{"compound": "ordered Cd0.2Hg0.2Zn0.6Te", "space_group": "Cm, #8", "system": "(010) surface, film 4.4 angstroms in thickness", "method": "DFT (PBEsol)", "computed band gap [eV]": 1.99}
{"compound": "Nb4Mo3Ru7", "space_group": "P2/m, #10", "method": "r2SCAN meta-GGA", "density of states within about 0.4 eV of the Fermi level [states/eV per atom]": 0.634}
{"compound": "YCo2Ga2", "space_group": "I4/mmm", "system": "Lu substituting for Y, 1 in 5", "method": "PET-OMAD-S (machine-learned potential)", "substitution energy [eV]": 0.52}
{"compound": "HfO2", "space_group": "Pmn2_1, #31", "system": "(100) surface, film 8.5 angstroms in thickness", "method": "MS1", "electron affinity [eV]": 1.89, "lab value": "HfO2 (phase not stated): electron affinity 2.7 eV"}
{"compound": "YSc2GaN", "space_group": "P4/mmm, #123", "system": "neutral Y_Sc, 30-atom cell, chemical potentials of the pure elements", "method": "SevenNet-0 (machine-learned potential)", "formation energy [eV]": 0.15}
{"compound": "Au5Al", "system": "slab model of the (10-10) surface, approximately 13 Å in thickness, {11-20}-oriented in the parent hexagonal frame, silver in place of the outermost gold", "method": "HSE06 hybrid DFT", "density of states within about 0.2 eV of the Fermi level [states/eV per atom]": 0.311}
{"compound": "Ge3Si11", "space_group": "Cm", "method": "SevenNet-l3i5 (machine-learned potential)", "formation energy [eV/atom]": 0.01}
{"compound": "spinel CdIn2O4", "space_group": "Fd-3m", "system": "neutral Ti interstitial, 28-atom cell", "method": "HSE06 hybrid DFT", "computed gap between filled and empty levels [eV]": 0.000}